MN12-L gives NiAs-type MgTe (P63/mmc) (uniaxially strained by -1% along [11-20]) a hole effective mass (harmonic mean over directions) of 0.525 m0.
TASK gives C10H12N4O5Te (P1) a hole effective mass (harmonic mean over directions) of 5.012 m0.
HSE06 hybrid DFT predicts that CsBrF6 (R-3m) (+3% strain along the [0001] axis, no transverse cell relaxation) (remark: doubtful) has a hole effective mass (harmonic mean over directions) of 6.625 m0.
TM predicts that Ac2OH4 (R-3m) has a hole effective mass (harmonic mean over directions) of 0.662 m0.